{"compound": "a-InGaZnO₄ (low density, 5.53 g/cc)", "system": "O atom (bonded to 2 In and 2 Zn; 2.92 Å from the defect) at interstitial H (charge -1; as H on metal; nearest metals Zn at 1.8 Å, In at 1.9 Å, Ga at 2.6 Å, Zn at 2.7 Å and Ga at 3.4 Å)", "method": "r2SCAN", "remark": "such values missed their lab check; a learned potential made the glass; usually not the lowest form at this charge", "¹⁷O quadrupolar coupling constant C_Q [MHz]": -2.99, "η_Q": 0.31}
{"compound": "amorphous In-Ga-Zn oxide (In:Ga:Zn = 2:1:1)", "system": "O atom (bonded to 1 In, 1 Ga and 2 Zn at 1.88 to 2.37 Å), defect-free, quenched sample 6", "method": "r2SCAN with semicore states", "remark": "such values missed their lab check; a learned potential made the glass", "¹⁷O quadrupolar coupling constant C_Q [MHz]": 2.72}